{"formula": "Mg3Se5TeZn3", "sg": "P3m1, trigonal", "xc": "PET-OMat-S+D3(BJ) (machine-learned potential)", "G_VRH [GPa]": 18.43, "polycrystalline Young's modulus (Hill) [GPa]": 49.48, "elastic constant C11 [GPa]": 83.30, "elastic constant C12 [GPa]": 39.25, "elastic constant C13 [GPa]": 34.10, "elastic constant C33 [GPa]": 89.89}
{"formula": "Nb2O6Pb", "sg": "Pmma, orthorhombic", "xc": "DFT (r2SCAN)", "electron effective mass [m_0]": 0.67}
{"formula": "BrCu3I2", "sg": "Imm2, orthorhombic", "xc": "DFT-PBEsol", "remark": "without LO-TO splitting", "highest optical phonon frequency at Γ [cm⁻¹]": 167}
{"formula": "Fe5Pb", "sg": "Cmmm, orthorhombic", "xc": "DFT (r2SCAN)", "magnetic moment [μB/atom]": 2.29}
{"formula": "HfSe3TeV", "sg": "Pm, monoclinic", "case": "no spin", "xc": "rev-vdW-DF2", "DOS within ~0.4 eV of E_F [states/eV per atom]": 0.707, "energy relative to the ferromagnetically initialized configuration [meV per V atom]": 93.22}
{"formula": "B2Ni3Pt2", "sg": "C2/m, monoclinic", "xc": "TASK", "DOS within ~0.2 eV of E_F [states/eV per atom]": 0.418}
{"formula": "SeTe7Zn8", "sg": "R3m, rhombohedral", "xc": "DFT (r2SCAN)", "E_form [eV/atom]": -0.59}
{"formula": "Ni2TiW5", "sg": "P-4m2, tetragonal", "xc": "PET-OMat-S (machine-learned potential)", "compression modulus [GPa]": 248}
{"formula": "LaSeTeTl", "sg": "R3m, rhombohedral", "xc": "DFT-PBEsol", "volume per atom [A^3/atom]": 33.4}
{"formula": "Mg2HgSe2Te", "sg": "Cm", "xc": "DFT (r2SCAN)", "E_form [eV/atom]": -0.94}
{"formula": "AlPt2Y", "sg": "P63/mmc, hexagonal", "xc": "MS-PBEl", "volume per atom [A^3/atom]": 18.6}
{"formula": "AgCu4Nb", "sg": "F-43m, cubic", "xc": "DFT (LDA)", "DOS within ~0.2 eV of E_F [states/eV per atom]": 0.446, "G_VRH [GPa]": 92.89, "polycrystalline Young's modulus (Hill) [GPa]": 242.6, "elastic constant C11 [GPa]": 310.1, "elastic constant C12 [GPa]": 157.2, "elastic constant C44 [GPa]": 105.8}
{"formula": "CoFe3NiPt", "sg": "P4mm, tetragonal", "xc": "DFT (LDA)", "magnetic moment [μB/atom]": 1.78}
{"formula": "MnCoAs3", "sg": "Cmmm", "xc": "PBEsol+DMFT", "maximum PM-phase persistent d-shell moment [μB]": 3.322, "maximum short-time (τ = 0) d-shell moment [μB]": 3.522}
{"formula": "Ga2SSe2", "sg": "R3m, rhombohedral", "xc": "DFT (LDA)", "remark": "doubtful: it includes the strain energy of another functional's geometry", "E_form [eV/atom]": -0.54}
{"formula": "In5MnPd4", "sg": "P4/mmm, tetragonal", "xc": "DFT (LDA)", "DOS within ~0.2 eV of E_F [states/eV per atom]": 0.414, "spin polarisation near the Fermi level [%]": -13.41, "maximum spin magnetic moment on a single atom [μB]": 3.108}
{"formula": "R-Nb2O5", "sg": "C2/m, monoclinic", "case": "-1.5% biaxial strain in the (100) plane", "xc": "DFT (LDA)", "electron effective mass [m_0]": 0.56, "observed": "Nb2O5 (α): electron mass 4 m_e (oxygen-deficient, n-type, Seebeck effect)"}
{"formula": "AuBi3CoCu", "sg": "P-3m1, trigonal", "xc": "DFT (r2SCAN)", "unit-cell parameter a [Å]": 4.338, "unit-cell edge length c [Å]": 16.07, "ρ [g/cm^3]": 12.00, "average nearest-neighbour interatomic distance [Å]": 2.696, "shortest bond length from Cu to its first coordination sphere [Å]": 2.542, "longest Cu–X distance (X = first-shell neighbor) [Å]": 2.848}
{"formula": "AlBaFTe2", "sg": "P4/mmm, tetragonal", "case": "on the lattice of BaScTe2F", "xc": "r2SCAN+rVV10", "DOS within ~0.2 eV of E_F [states/eV per atom]": 0.262}
{"formula": "CrFePt2", "sg": "Pmm2", "xc": "TM", "remark": "not the ground state; doubtful", "computed band gap [eV]": 0.00}
{"formula": "Co6Nb7 mu phase", "case": "-1% uniaxial strain along [1-100]", "xc": "DFT (r2SCAN)", "unit-cell edge length c [Å]": 25.93, "ρ [g/cm^3]": 9.153, "average nearest-neighbour interatomic distance [Å]": 2.524, "shortest bond length from Nb to its first coordination sphere [Å]": 2.500, "longest Nb–X distance (X = first-shell neighbor) [Å]": 3.145, "average transverse strain [%]": 0.271}
{"formula": "ScAuIn5", "sg": "P4/mmm", "case": "-2% uniaxial strain along [001]", "xc": "hybrid DFT (HSE06)", "DOS within ~0.2 eV of E_F [states/eV per atom]": 0.340}
{"formula": "InAl5P5Sb", "sg": "Cm", "xc": "MACE-MPA-0 (machine-learned potential)", "elastic Debye temperature θ_D [K]": 406.9}
{"formula": "Cl6InSb", "sg": "C2/m, monoclinic", "xc": "DD-PBE0", "computed smallest direct gap [eV]": 3.278}